{"formula": "aminated monoclinic HfO2(001) with 3.8 × 10¹⁴ cm⁻² bridging NH2 and 3.8 × 10¹⁴ cm⁻² bridging OH", "case": "O atom (bonded to O, and to Hf of the surface; accepting an H bond from N) of intact adsorbed O3, adsorbate coverage of 0.95 per nm²", "xc": "HSE06 ΔSCF on r²SCAN+rVV10 geometries", "remark": "its lab check passed, but had no case like this; the surface is metastable, as it has a lower form; at best metastable, as a reacted form is lower; a bond of the surface opens", "O 1s BE (vs. E_vac of the adsorbate-free surface, one-point calibration to experiment) [eV]": 535.87, "oxygen 1s core-electron binding energy shift (ΔCEBE) from the same level in the substrate [eV]": 1.17}